Computed values

Q: What does DFT (r2SCAN) give for a neutral Pd antisite on the Y site in YPdBC (space group P4/nmm) (pure-element reservoirs, 32-atom supercell)?
A: The formation energy is 5.0 eV.

Q: What does DFT-LDA give for ordered Hf0.6Zr0.4SSe (space group Cm)?
A: The hole effective mass (harmonic mean over directions) is 0.265 m_e.

Q: What does DFT (r2SCAN) give for an Ag substitutional on Pd in LaPd (space group Pnma) (substitution level 1/16)?
A: The substitution energy E_sub is 1.2 eV.

Q: What does LAK give for Mn2CoIrNi5 (space group Cm) (remark: doubtful: it includes the strain energy of another functional's geometry)?
A: The ΔEf is -0.1 eV atom⁻¹.

Q: What does DFT (PBEsol) give for TiRh2Sn (space group Immm)?
A: The Debye characteristic temperature from elastic data is 375.6 K.

Task: estimate the r2SCAN+rVV10 result for a neutral Co antisite on the Si site (site 2 of 3) in Ca2CoPt3Si4 (space group P-4m2) (30-atom supercell) (remark: doubtful).
Answer: total magnetization of the cell 4.344 μ_B

Task: estimate the DFT-LDA result for a (110) film of CV2 (about 7 Å thick, with Mo for the outermost V).
Answer: calculated VBM–CBM gap 0.0 eV

Task: estimate the hybrid DFT (HSE06) result for Cd2Ge2As3P (space group C2) (remark: doubtful: it includes the strain energy of another functional's geometry).
Answer: ΔE_mix vs. I-42d CdGeP2 and I-42d CdGeAs2 2.733 meV/atom